Simulation summary

Compound & Space group & Theory & Result \\
\hline
YMn2GaGe & I4mm & r²SCAN & largest atomic magnetic moment 3.58 μB; saturation magnetic polarisation J$_s$ 0.00 T; absolute value of the spin polarization at E$_F$ 0.00 %; energy by which FM order is favored over the best competing order -112 meV per magnetic atom \\
CoHf2O5 & Cc & r²SCAN+U & largest atomic magnetic moment 2.56 μB; saturation magnetic polarisation J$_s$ 0.00 T; energy by which FM order is favored over the best competing order -5 meV per magnetic atom \\
CrAgAl$_2$ & No. 123 & r²SCAN & largest atomic magnetic moment 2.48 μB; saturation magnetic polarisation J$_s$ 0.00 T; absolute value of the spin polarization at E$_F$ 0.00 %; energy by which FM order is favored over the best competing order -21 meV per magnetic atom \\
CaFeCo8Si4 & I4/mcm & r²SCAN & largest atomic magnetic moment 2.59 μB; saturation magnetic polarisation J$_s$ 0.80 T; absolute value of the spin polarization at E$_F$ 52 %; energy by which FM order is favored over the best competing order 12.4 meV per magnetic atom \\